| crystal | symmetry | case | functional | remark | result |
|---|---|---|---|---|---|
| NiVC | P6̄2m | - | LDA | - | DOS within ~0.2 eV of EF 0.895 states/eV per atom; maximum local spin moment 0.000 Bohr magnetons |
| Mn | R3̄m | - | r2SCAN | - | DOS within ~0.2 eV of EF 1.297 states/eV per atom; Fermi velocity averaged over the Fermi surface 2.956 10⁵ m/s |
| NiScC₂ | Amm2 | - | r2SCAN | - | DOS within ~0.2 eV of EF 0.309 states/eV per atom; Fermi velocity averaged over the Fermi surface 3.320 10⁵ m/s; polycrystalline shear modulus in the Voigt-Reuss-Hill approximation 104.2 GPa; VRH Young's modulus 262.8 GPa; νH 0.261; vL (polycrystal) 8.040 km/s |
| ZnCuLa₂ | R3m | - | HSE06+D3(BJ) | doubtful: it relaxed to a cell whose proportions differ from the given one's by over 8% | DOS within ~0.2 eV of EF 0.754 states/eV per atom; Fermi velocity averaged over the Fermi surface 3.756 10⁵ m/s |
| SnCu₂Te₃ | Imm2 | -0.8% isotropic strain within the (001) plane | LAK | - | DOS within ~0.2 eV of EF 0.065 states/eV per atom |
| Mo₂ZrTaP₄ | Pmm2 | - | HSE06 | - | DOS within ~0.2 eV of EF 0.259 states/eV per atom; polycrystalline shear modulus in the Voigt-Reuss-Hill approximation 132.4 GPa; VRH Young's modulus 326.7 GPa; νH 0.234; vL (polycrystal) 6.946 km/s; shear sound speed (polycrystalline) 4.093 km/s |
| SnAuBa | Imm2 | - | HSE06 | - | DOS within ~0.2 eV of EF 0.274 states/eV per atom |
| NiBaPF | P4/nmm | +1.6% equibiaxial strain in (001), other strain components zero | BEEF-vdW | - | DOS within ~0.2 eV of EF 0.426 states/eV per atom; E_strain 3.421 meV atom⁻¹; average in-plane stress (tensile positive) 2.119 GPa |
| VGe | P2₁3 | - | PBEsol | - | DOS within ~0.2 eV of EF 0.533 states/eV per atom |
| CuZr₂Mg | P4mm | - | rSCAN | - | DOS within ~0.2 eV of EF 0.557 states/eV per atom; Fermi velocity averaged over the Fermi surface 3.959 10⁵ m/s |
| VZrHfN₃ | P3m1 | cell parameters taken from HfZrTiN₃ | r2SCAN | - | DOS within ~0.2 eV of EF 0.512 states/eV per atom; direction-averaged ωp 5.485 eV; ωp (basal plane) 5.569 eV; Drude plasma energy ħω_p along the c axis 5.313 eV; direction-averaged ρλ 8.765 10⁻¹⁶ Ω m²; basal-plane ρλ 7.824 10⁻¹⁶ Ω m² |
| Fe2Co | I4/mmm | - | r2SCAN | - | DOS within ~0.2 eV of EF 0.345 states/eV per atom; Fermi velocity averaged over the Fermi surface 6.093 10⁵ m/s; spin polarisation of the electronic states near the Fermi level -18.61 %; maximum local spin moment 2.936 Bohr magnetons |